HSE06 gives an O monovacancy (V_{O}) in hexagonal lanthanum sesquioxide [#164] (charge -2, spin 1, on the O site with 4 La at a mean 2.39 Å, about C3v symmetry, nucleus: La with 7 O at 2.37 to 2.77 Å, 6.02 Å from the atom with the most spin) (remark: hardly checked against measurements for such a metal; the orbital term is left out, and may be large; the isotropic part lacks core polarization) a ¹³⁹La isotropic hyperfine coupling constant of -60.4 MHz and a b(¹³⁹La) (A∥ = a_iso + 2b) of -5.64 MHz.
PBEsol on HSE06 geometries gives La at the Zr position (La_{Zr}) in ordered Hf0.5Zr0.5O2 [#7] (polar orthorhombic phase, Hf and Zr in alternate (001) planes, charge +1, spin 1, about C1 symmetry, nucleus: La with 8 O at 2.29 to 3.00 Å, part of the defect, 4.72 Å from the atom with the most spin) (remark: a lower, rearranged state exists; the defect's images may have set the spin's place; the isotropic part lacks core polarization) a ¹³⁹La isotropic hyperfine coupling constant of 38.3 MHz and a b(¹³⁹La) (A∥ = a_iso + 2b) of 22.9 MHz.
PBEsol on HSE06 geometries predicts that La at the Hf position (La_{Hf}) in baddeleyite-type hafnium(IV) oxide (charge +2, spin 3/2, about C1 symmetry, nucleus: La with 7 O at 2.34 to 2.42 Å, part of the defect, 4.31 Å from the atom with the most spin) (remark: a lower, rearranged state exists; the isotropic part lacks core polarization) has a ¹³⁹La isotropic hyperfine coupling constant of 56.7 MHz and a b(¹³⁹La) (A∥ = a_iso + 2b) of -11.3 MHz.
PBEsol on HSE06 geometries predicts that La at the Al position (La_{Al}) in sapphire (aluminum(III) oxide) (charge +1, spin 1/2, about C1 symmetry, nucleus: La with 10 O at 2.14 to 3.05 Å, part of the defect, 4.12 Å from the atom with the most spin) (remark: the isotropic part lacks core polarization) has a ¹³⁹La isotropic hyperfine coupling constant of -16.4 MHz and a b(¹³⁹La) (A∥ = a_iso + 2b) of 71.0 MHz.
DD-PBE0 on HSE06 geometries predicts that La at the Zr position (La_{Zr}) in monoclinic zirconium(IV) oxide (charge +1, spin 1, about C1 symmetry, nucleus: La with 7 O at 2.32 to 2.42 Å, part of the defect, 2.35 Å from the atom with the most spin) (remark: a lower, rearranged state exists; the isotropic part lacks core polarization) has a ¹³⁹La isotropic hyperfine coupling constant of 87.0 MHz and a b(¹³⁹La) (A∥ = a_iso + 2b) of -16.2 MHz.